Computed values

[transition-state theory on rev-vdW-DF2//r2SCAN+rVV10 (no better than guessing on published processes)] clean TiN(100) versus NH₂/NH-terminated amorphous Si₃N₄ (4.3 and 4.3 nm⁻², respectively), initial uptake of RuO4 after the inhibitor isopropanol (100 Pa; a layer with a one-molecule gap in each cell wherever it stays), precursor pressure of 10 Pa (remark: this method missed its lab check on sticking probabilities; first steps on ideal surfaces, not a film's selectivity; one patch of a glass that a learned potential made; the limits are for a further step that takes 1 s or no time; the slab has a lower form; this approach missed its lab check on selectivity; uptake on Si3N4 is rough; uptake on TiN(100) is rough): lower limit of log10 of the uptake rate on TiN(100) over that on Si3N4 (350 °C) = 7.8, upper limit of log10 of the uptake rate on TiN(100) over that on Si3N4 (350 °C) = 10.1